DFT results

At the r2SCAN molecular dynamics level, one impact of a neutral 25 eV Kr atom on fluorinated monoclinic HfO2(-111), with 18.3 F per nm² (incident along the normal, aimed at a point 0.1 Å from the highest Hf atom, on a line that passes 0.54 Å from F 1.8 Å above the top and 0.10 Å from Hf at the top, slab at 0 K) (remark: one trajectory, not a mean) shows a max. Kr depth relative to the highest host atom (positive below, negative above) of -1.64 Å, a smallest projectile–F internuclear distance during the collision of 1.79 Å, a smallest projectile–Hf internuclear distance during the collision of 2.08 Å, a smallest projectile–O internuclear distance during the collision of 2.35 Å, a largest kinetic energy acquired by a recoiling O atom of the target of 0.64 eV and a largest kinetic energy acquired by a recoiling Hf atom of the target of 4.26 eV.
According to LAK ΔSCF on r2SCAN geometries, an O atom (of a hydroxyl; neighbours Ga at 1.87 Å (which has 4 O), Zn at 1.94 Å (4 O); H at 1.002 Å; 1.0 Å from the defect) at interstitial H (charge -1; as a hydroxyl; nearest metals Ga at 2.3 Å, Zn at 2.4 Å, In at 3.0 Å, Ga at 3.1 Å and In at 3.1 Å) in a-InGaZnO (In:Ga:Zn = 1:1:2) (remark: a learned potential made the glass; it may ionize in a larger cell; metals trap two of the electrons, and in HSE06 such forms are almost never as stable as charge +1; without the cell's charged background, about 0.2 eV higher per unit of positive charge) has an O 1s BE shift vs. mean O BE of the defect-free film of 1.23 eV.
According to HISS, S at the O site near the interface of a-HfO2 on ML MoS2 (6.0 Å into the amorphous HfO2 from interface 1, at a site bonded to 3 Hf, Fermi level at the VBM of monolayer MoS2, against orthorhombic S8 and O2 molecules) (remark: one site in one model; not checked against measurements) has a ΔHf (q = +2) of 1.35 eV, a ΔHf (q = +1) of 3.13 eV and a ΔHf (q = 0) of 3.66 eV.
According to ωB97X-D3(BJ), gaseous RuH(N(SiH3)2)(chd)(CO)2 (chd: 1,3-cyclohexadiene) (remark: a species has a lower, rearranged form) has a μ of 3.64 D.